First-principles data

PBEsol gives the band of the bend of OH bonded to Ga and In (the lower in wavenumber of 2 such; one mode per cell) at the reacting site after the step O-SiH2(NHtBu)* + H2O → O-SiH2(OH)* + tBuNH2 (earlier: SiH2(NHtBu)2 binds at O-H and loses NHtBu as tBuNH2) on amorphous InGaZnO4 surface with 6.9 OH groups per nm² (computational cell 1.2 nm² in area) (remark: not checked against measurements; one small patch, and a learned potential made the glass; the product may have lower forms; rough, from few k-points) an in-plane IR intensity per cell (x + y) of 53 km/mol.

r2SCAN gives Ga replacing Zr (Ga_Zr) in monoclinic ZrO2 (P21/c) (spin state with total moment 3 μB for defect charge +2 and 2 μB for defect charge +1) (remark: the same atoms are lower as another defect; one charge would lose its carrier to a band; the host itself traps this carrier about as well; this method missed its lab check) a transition level ε(1+/2+) measured from the VBM of -0.28 eV and a transition level ε(1+/2+) measured down from the CBM of 4.43 eV.

r2SCAN predicts that an O atom (bonded to 4 In; 3.92 Å from the defect) at an O vacancy holding two H (charge +2; as one H on metal and a hydroxyl; the missing O was bonded to 4 In; nearest metals In at 2.1 Å, In at 2.1 Å, In at 2.4 Å, In at 2.6 Å and In at 3.5 Å) in amorphous In2O3 (remark: not checked against measurements; a learned potential made the glass; without the cell's charged background, about 0.2 eV higher per unit of positive charge; with the core hole its sign may differ) has an initial-state ΔBE(O 1s) vs. the O mean in the defect-free film of 0.22 eV and an initial-state O 1s core-level shift (CLS) from the same atom's binding energy in the pristine structure of 0.09 eV.

r2SCAN-D4/SMD//B3LYP-D4 predicts that aqueous-phase scission of the aluminum–nitrogen bond in AlF2(H2O)-NHAl(OH)2(H2O) (a molecular model for AlN) by HCl (3 additional explicit water molecules, 1 M preassociated etchant, incoming ligand binds to the metal first) (remark: this method missed its lab check; the change with temperature is unreliable; the metal has fewer neighbors than in many solids, so may react far more easily than its film; the metal may hold too few waters; ωB97M-V's barriers on metals are below measured ones; forms with a further bridge, which can be much lower, were left out) has a per-bond log10 TST rate (rate in s⁻¹) for 1 M preassociated etchant at T = 80 °C of 2.6.

r2SCAN+rVV10 predicts that a surface O atom (bonded to H and Ti, and to Hf of the adsorbate; 0.5 Å above the adsorbate-free surface's top heavy atom) beside intact adsorbed HfCl4 on hydroxylated (001) surface of anatase TiO2 with 4.7 terminal OH groups per nm² (surface concentration Γ = 0.78 nm⁻²) (remark: the real surface's full reconstruction is left out) has a d(O–H) of 0.96 angstrom, a d(O–Ti) of 2.03 angstrom and an interatomic distance of the O-Hf bond (substrate to adsorbate) of 2.08 angstrom.

r2SCAN-D4//ωB97X-D3(BJ) gives the gas-phase reaction IrF5I + HI → IrF4I2 + HF (remark: the same calculation in ωB97M-V missed its lab check on activation energies; strong spin-orbit coupling is left out) a transition-state enthalpy (298 K, quartet, step 1 of 2) relative to infinitely separated reactants of 29.1 kJ mol⁻¹.

r2SCAN ΔSCF on HSE06 geometries predicts that an O atom (bonded to 2 Si at 1.68 Å with an angle of 158°; 1.2 Å from the defect's centre; 0.5 Å into the Si0.75Ge0.25 from the Si0.75Ge0.25/SiO2 interface at the channel's upper face) at a Si vacancy (charge 0; 1.7 Å into the Si0.75Ge0.25 from the Si0.75Ge0.25/SiO2 interface at the channel's upper face) in a stack of HfO2/SiO2 on strained Si0.75Ge0.25(001) with the in-plane lattice constant of Si (remark: atoms' shifts narrowly missed their lab check; one small model of the interface; the alloy is an ordered stand-in; atoms move off their sites; a final state kept from drawing electrons into an empty level) has a defect-induced shift in the O 1s binding energy of the same atom of -0.02 eV.

r2SCAN+rVV10 predicts that the band of the N-H stretch of weakly hydrogen-bonded NH bonded to two Si (one mode per cell) at the reacting site after the step N-H* + SiHCl3 → N-SiHCl2* + HCl on β-Si3N4(0001) with 6.0 NH2 and 6.0 NH per nm² (1.5 nm² cell) (remark: not checked against measurements; the product may have lower forms) has a per-cell infrared absorption intensity for light polarized normal to the surface of 13 km/mol.

r2SCAN+rVV10 gives the reaction O-Ta(NMe2)4* + O → O-Ta(NMe2)3(NMeCH2)* + OH (hydrogen abstraction by a radical; following O-H* + Ta(NMe2)5 → O-Ta(NMe2)4* + HNMe2; the grafted Ta is bonded to one O of the surface) on α-cristobalite SiO2(101) with 4.9 Q3 silanols (single Si-OH) per nm² (slab model with a 1.63 nm² lateral cell) (remark: not checked against measurements; other bonds change too) a reaction energy ΔE, separated reactants → separated products of -1.03 eV.

PBEsol on r2SCAN geometries gives a primary knock-on carbon atom in SiC (P63mc) (4H structure, 0 K, supercell of 192 atoms, struck atom 4-fold coordinated by Si on one of the symmetry-distinct sites, initial kinetic energy 97.2 eV, directed ≈3° from [000-1] and 3° from the line to a bonded atom, aimed 0.1 Å wide of the Si atom 1.9 Å down the path, one simulation) (remark: not checked against measurements; run without spin, though a magnetic state lies lower) a stored energy E_stored of the displacement damage after structural relaxation of 16.05 eV.

r2SCAN gives an O atom (bonded to 2 In and 1 Ga; 1.96 Å from the defect) at interstitial H (charge -1; as a hydroxyl; nearest metals Ga at 2.5 Å, Ga at 2.6 Å, In at 2.8 Å, In at 3.0 Å and In at 3.1 Å) in amorphous ternary oxide containing indium and gallium in a mole ratio of 1 to 2 (remark: such values missed their lab check; a learned potential made the glass; metals trap two of the electrons, and in HSE06 such forms are almost never as stable as charge +1; includes a lasting rearrangement of the glass) a nuclear quadrupole coupling constant C_Q of ¹⁷O of 5.41 MHz and an asymmetry parameter η of the electric field gradient tensor of 0.44.

r2SCAN+rVV10 gives a 4-atom Re cluster on θ-TaN(0001), with a full layer of NH in the places of the next N (lowest form found, unreacted with the surface) (remark: this method missed its lab check; a lower flat form between the capping groups may have been missed; rests on an intact structure that is metastable against reacting with the surface; the program warned about an electronic state; the slab's magnetism may be an artefact; a cluster changed between flat and heaped in this method; an idealized termination) a cluster binding energy per atom vs. separated adatoms on the surface (positive = bound) of 1.16 eV, a ΔE for detaching one adatom to infinite separation on the surface of 0.66 eV, an energy per metal atom referenced to the bulk phase of the metal of 3.55 eV, an average energy per atom needed to remove all atoms of the cluster from the surface to vacuum as free atoms of 4.41 eV and a fragmentation energy into adsorbed clusters of 2 and 2 atoms of 2.10 eV.

r2SCAN predicts that B on Mg's site next to a vacancy of O in MgO (Fm-3m) (charge 0, Cs symmetry, local vibrational mode: the highest of 2) has a KE(defect B)/KE(mode) of 0.52, a mode kinetic energy fraction on O at 1.52 Å from the defect B atom (higher value of 2 such neighbors) of 0.16, a fraction of the mode's kinetic energy on an O atom 1.52 Å from the defect's B (smaller fraction of 2 such atoms) of 0.12 and an angle between ⟨111⟩ and the displacement of the defect B atom of 17 degrees.

r2SCAN+rVV10 predicts that an S atom (bonded to H and C, and to Pt of the surface) of intact adsorbed EtSH on bare (111)-oriented platinum surface (surface concentration Γ = 0.94 nm⁻²) has a d(S–H) of 1.35 angstrom, a d(S–C) of 1.84 angstrom, an interatomic distance of the S-Pt bond (adsorbate to substrate) of 2.27 angstrom and a height h above the top non-H atom of the adsorbate-free slab of 2.4 angstrom.

ωB97X-D3(BJ) gives the gas-phase abstraction Rh(Me-amd)(CO)2 + Cl → Rh(CH3NC(CH2)NCH3)(CO)2 + HCl (Me-amd: N,N'-dimethylacetamidinate) a ΔS‡(298 K, 1 bar) relative to separated reactants on the doublet surface of -131.1 J/(mol K) and a ZPE(TS) − ΣZPE(isolated reactants) for the doublet path of -17.2 kJ mol⁻¹.

r2SCAN+rVV10 predicts that lone vanadium atom on a free-standing one-layer 1H-WS2 membrane with a small pore of two neighbouring missing S columns (remark: not checked against measurements; leaving the opening costs more) has an Eb for penetration through the sheet, from the landing site of 1.94 eV.

HSE06 on r2SCAN geometries gives an H atom (neighbours In at 1.96 Å (which has 5 O), In at 2.00 Å (5 O); nearest O at 2.73 and 2.89 Å) at an O vacancy with one H 4.4 Å away (charge -1; as H on metal; the missing O was bonded to 3 In; the metals nearest to the vacant site are In at 1.5 Å, In at 2.2 Å, Ga at 2.5 Å, In at 2.7 Å and In at 3.5 Å) in amorphous In-Ga-Zn oxide (In:Ga:Zn = 3:1:2) (remark: such values missed their lab check, which had only other elements; a learned potential made the glass; it may ionize in a larger cell; metals trap two of the electrons, and in HSE06 such forms are almost never as stable as charge +1; includes a lasting rearrangement of the glass) a ²H quadrupolar coupling constant (C_Q) of 0.054 MHz and an asymmetry parameter η of the electric field gradient tensor of 0.12.

HSE06 on r2SCAN+rVV10 geometries predicts that antipolar orthorhombic (Pbca) HfO2 with Al on 6.25% of the cation sites and P on 6.25% of the cation sites (stress-free, one quasi-random Hf28Al2P2O64 cell) (remark: not checked against measurements) has an energy relative to the monoclinic phase of 121.5 meV per formula unit.

r2SCAN gives an H atom (neighbours Ga at 1.61 Å (which has 3 O); nearest O at 2.68 and 2.79 Å) at an O vacancy holding one H (charge 0; as H on metal; the missing O was bonded to 2 In and 1 Ga; nearest metals Ga at 2.1 Å, In at 2.4 Å, In at 2.8 Å, In at 3.2 Å and In at 3.5 Å) in amorphous In-Ga-Zn oxide (In:Ga:Zn = 10:1:1) (remark: not checked against measurements; a learned potential made the glass; it may ionize in a larger cell; this form is never the stable one in HSE06) a ¹H isotropic hyperfine coupling constant of 29.7 MHz, a ¹H hyperfine interaction along the principal axis of weakest coupling of 28.1 MHz, a second-strongest principal hyperfine coupling to the hydrogen-1 nucleus of 28.8 MHz and a ¹H hyperfine coupling tensor principal component (largest in magnitude) of 32.2 MHz.

ωB97M-V/SMD//B3LYP-D4 predicts that H3PO4-mediated hydrolysis of the Si-O bond in the Si(CH2CH2CF3)(OH)2-OSiH3 cluster (low-k film or silane monolayer model) in aqueous solution (associative attack at 1 molar etchant, with 3 more water molecules included explicitly) (remark: this method missed its lab check) has an electronic complexation energy (reactant complex minus separated reactants) of -36.8 kJ mol⁻¹, a ΔE‡_el (separated reactants → TS1, Si-O bond formation) of 7.6 kJ mol⁻¹, an electronic energy of the first intermediate (adduct) relative to the separated reactants of 3.2 kJ mol⁻¹, a ΔE(TS2, H transfer) relative to separated reactants of 12.5 kJ mol⁻¹, a ΔE_elec of INT2 (adduct) vs. separated reactants of 13.0 kJ mol⁻¹ and an electronic energy at the third saddle point (breaking Si···O bond, transfer of H) with the separated reactants taken as zero of 20.4 kJ mol⁻¹.

harmonic transition-state theory on optB88-vdW//rev-vdW-DF2 predicts that Ru(CO)4* → Ru(CO)3* + CO* on Ru(0001) precovered with 7.9 O atoms/nm² (slab area 1.02 × 10⁻¹⁴ cm² per cell) (remark: the same calculation in rev-vdW-DF2 missed its lab check on clean surfaces' barriers; a ligand is bound by another atom than usual) has a log10(k1/s⁻¹), forward step, T = 200 °C of 11.2, a log10(k1/s⁻¹), forward step, T = 300 °C of 11.5 and a log10(k1/s⁻¹), forward step, T = 400 °C of 11.7.

ωB97M-V/SMD//B3LYP-D4 predicts that the aqueous species Si(C6H5)(OH)2–OSiH3 (initial state, bond at the dash not yet attacked) has a Wiberg bond index of the Si–O bond to the leaving group of 0.72, a central Si atomic charge (IAO) of 1.84 e, an intrinsic atomic orbital (IAO) charge of the departing oxygen of -1.02 e, an orbital energy of the HOMO of -9.468 eV and a lowest unoccupied MO energy (orbital may be spatially diffuse) of 0.739 eV.

RPBE on rescaled rev-vdW-DF2 geometries gives subsurface interstitial H under the Co/Si-terminated CoSi2(110) surface (the most weakly bound atom of an adsorbed layer of 9.9 H atoms/nm² (8 per cell), with the others left on the surface, most stable site up to 2.15 Å deep) (remark: the same calculation in rev-vdW-DF2 missed its lab check on pure metals; reference state: metastable, as a structure with another adatom moved lies lower) a relative energy vs. surface H of 1.21 eV.

r2SCAN+rVV10 gives (La, Cl)-codoped ZrO2 in the antipolar Pbca structure (6.25% cation and 3.12% anion substitution, respectively) (unstressed, disorder represented by a single Zr30La2O62Cl2 quasirandom cell) (remark: not checked against measurements) a short lattice constant of the pseudocubic cell of 5.096 angstrom, an intermediate pseudocubic lattice parameter of 5.151 angstrom and a length of the longest pseudocubic cell edge of 5.326 angstrom.

HSE06 predicts that the C-Sb pair (C_i–Sb_Si) in c-Si (most stable geometry for each charge state) has a (+1/0) charge transition level above the VBM at -1.5% hydrostatic volume change of 0.634 eV, a (+1/0) charge transition level above the VBM at +1.5% hydrostatic volume change of 0.669 eV, an Ev-referenced +1/0 charge-state transition energy at -2% biaxial strain in the (001) plane, most favourable orientation of 0.494 eV, an Ev-referenced +1/0 charge-state transition energy at +2% biaxial strain in the (001) plane, most favourable orientation of 0.543 eV, a (+1/0) charge transition level above the VBM at -1% strain under uniaxial stress along [110], most favorable defect orientation of 0.567 eV and a (+1/0) charge transition level above the VBM at +1% strain under uniaxial stress along [110], most favorable defect orientation of 0.625 eV.

HSE06 on r2SCAN+rVV10 geometries gives GaN (wurtzite), Ca content 16.7% and Hf content 16.7% of cation sites (biaxially strained (0%) (0001) film, single Ga32Ca8Hf8N48 SQS, coherent polarization reversal through the layered hexagonal phase) (remark: not checked against measurements) a ferroelectric switching barrier of 349.1 meV per formula unit.

TASK on r2SCAN geometries gives InP (F-43m) with C on 1.56% of the In sites (3.1×10²⁰ cm⁻³) (periodic array of neutral dopants, at the undoped r2SCAN+rVV10 lattice, site symmetry 3m, no spin-orbit coupling) (remark: not checked against measurements; another form is close in energy, and other methods may prefer it) a calculated mean energy of the majority-spin C p level in the gap relative to the VBM of 0.40 eV, a calculated lowest energy of the majority-spin C p-like state in the forbidden gap, measured from the valence-band maximum of 0.34 eV, a calculated highest energy of the majority-spin C p-like gap state above the top of the valence band of 0.41 eV, an electron occupancy of the spin-up (majority) C p level in the gap of 100 % and a C projection of the majority-spin C p-like in-gap band of 28 %.

LDA on r2SCAN+rVV10 geometries gives a shorted capacitor of wurtzite AlN (0001) between Ti-ended TiN(111) electrodes (8 cation planes thick, rock-salt TiN strained to fit the film, abrupt single-domain model, with 2/3 N added for each outermost cation at its top interface, polarized toward the top interface) (remark: not checked against measurements; includes any change in the interface's reconstruction) an energy relative to the stoichiometric interface (N2 reference at 0 K, uncorrected) of -2.82 eV per N added.

HSE06 on r2SCAN geometries gives an O atom (bonded to 3 In and 1 Zn; to 3 In without the defect; 3.00 Å from the defect) at an O vacancy (charge +2; the missing O was bonded to 3 In and 1 Zn; nearest metals In at 2.5 Å, In at 2.6 Å, Zn at 2.7 Å, In at 2.9 Å and In at 3.4 Å) in non-crystalline In–Ga–Zn oxide with [In]:[Ga]:[Zn] = 3:1:1 (remark: such values missed their lab check; a learned potential made the glass) a nuclear quadrupole coupling constant C_Q of ¹⁷O of -5.10 MHz.

HSE06 gives Ta replacing Ga (Ta_Ga) in cubic GaP (charge 0, spin 1, about Td symmetry, nucleus: P with 4 Ga at 2.35 to 2.36 Å, 5.96 Å from the atom with the most spin, mean of 12 alike) (remark: the isotropic part lacks core polarization) a ³¹P HFC Axx (principal value of smallest magnitude) of 4.64 MHz, an intermediate-magnitude principal value of the ³¹P hyperfine tensor of 4.76 MHz and a ³¹P principal hyperfine coupling constant (largest in magnitude) of 6.70 MHz.

r2SCAN predicts that an In atom (bonded to 5 O and 1 H; to 5 O without the defect; 1.96 Å from the defect) at an O vacancy with one H 3.5 Å away (charge -1; as H on metal; the missing O was bonded to 2 In and 1 Zn; the metals nearest to the vacant site are In at 1.6 Å, Zn at 1.7 Å, Zn at 1.8 Å, In at 3.6 Å and Zn at 4.0 Å) in non-crystalline In–Ga–Zn oxide with [In]:[Ga]:[Zn] = 2:1:2 (remark: such values missed their lab check, which had only other elements; a learned potential made the glass; metals trap two of the electrons, and in HSE06 such forms are almost never as stable as charge +1) has an indium-115 quadrupolar coupling C_Q of -118 MHz and an asymmetry parameter η of the electric field gradient tensor of 0.15.

r2SCAN predicts that vacancy-assisted Na migration in IrSi (Pnma) (Si-substitutional, in a pair with V_Si, axes chosen so that c > a > b) (remark: not checked against measurements; an upper bound; activation energies built on it missed their lab check) has an energy barrier for migration parallel to [010] of 1.91 eV, an in-plane (001) migration barrier, upper bound of 2.27 eV, an upper-bound activation energy for migration in three dimensions of 2.56 eV and a peak energy of the highest impurity–vacancy exchange step, measured from the most strongly bound impurity–vacancy pair of 0.69 eV.